{"compound": "MgSnO3", "space_group": "No. 29", "method": "DFT (PBEsol)", "electron effective mass [electron masses]": 0.25}
{"compound": "K2TaBiO6", "space_group": "No. 225", "method": "r²SCAN+D3(BJ)-ATM", "lowest optical phonon at the zone centre (negative if imaginary) [cm⁻¹]": 90.62, "birefringence (extraordinary less ordinary index)": 0.000}